Calculated properties

r²SCAN gives ZrTaWTc3 (space group No. 156) a theoretical density of 12.87 g/cc, a decomposition energy ΔEd (compound minus competing phases) of 19 meV atom⁻¹, a cohesive energy per atom of 7.11 eV atom⁻¹ and a DOS at EF of 0.25 per eV per atom.
r2SCAN+rVV10 predicts that Sr2SnSeS3 (space group No. 40) has a theoretical density of 3.99 g/cc, a decomposition energy ΔEd (compound minus competing phases) of 24 meV atom⁻¹ and a cohesive energy per atom of 4.37 eV atom⁻¹.
r2SCAN+rVV10 predicts that YZnSi (space group P-6m2) has a theoretical density of 5.20 g/cc, a cohesive energy per atom of 4.35 eV atom⁻¹ and a DOS at EF of 0.383 per eV per atom.
r²SCAN gives MoSiO4 (space group No. 2) a theoretical density of 5.26 g/cc, a decomposition energy ΔEd (compound minus competing phases) of 208 meV atom⁻¹ and a cohesive energy per atom of 5.97 eV atom⁻¹.
r²SCAN predicts that YZnSn (space group P63/mmc) has a theoretical density of 6.53 g/cc, a decomposition energy ΔEd (compound minus competing phases) of -63 meV atom⁻¹, a cohesive energy per atom of 3.64 eV atom⁻¹ and a DOS at EF of 0.15 per eV per atom.
GGA-PBEsol predicts that TiCoAl5 (space group No. 123) has a theoretical density of 3.83 g/cc and a DOS at EF of 0.37 per eV per atom.
r²SCAN predicts that PbZrS3 (space group No. 62) has a theoretical density of 5.58 g/cc, a decomposition energy ΔEd (compound minus competing phases) of 40 meV atom⁻¹ and a cohesive energy per atom of 4.79 eV atom⁻¹.
r2SCAN+rVV10 predicts that GaAlSb2 (space group No. 26) has a theoretical density of 4.90 g/cc, a decomposition energy ΔEd (compound minus competing phases) of 12 meV atom⁻¹ and a cohesive energy per atom of 3.30 eV atom⁻¹.
r²SCAN gives YF3 (space group No. 63) a theoretical density of 5.06 g/cc, a decomposition energy ΔEd (compound minus competing phases) of 27 meV atom⁻¹ and a cohesive energy per atom of 6.15 eV atom⁻¹. When YF3 (Pnma) is measured, the cohesive energy is 6.14 eV per atom (heats of formation). When YF3 (orthorhombic YF3 type, Pnma) is measured, the density is 5.069 g/cm³ (X-ray density, X-ray diffraction).
r²SCAN predicts that LiBO2 (space group No. 36) has a theoretical density of 2.17 g/cc. Experimentally, LiBO2 (phase not stated) has a density of 2.18 g/cm³ (298 K, monoclinic).
r²SCAN predicts that BiHB2O5 (space group P1) has a theoretical density of 6.03 g/cc, a decomposition energy ΔEd (compound minus competing phases) of 47 meV atom⁻¹ and a cohesive energy per atom of 5.43 eV atom⁻¹.
r²SCAN predicts that YMg3Bi3 (space group No. 160) has a theoretical density of 5.97 g/cc, a decomposition energy ΔEd (compound minus competing phases) of 47 meV atom⁻¹ and a cohesive energy per atom of 2.81 eV atom⁻¹.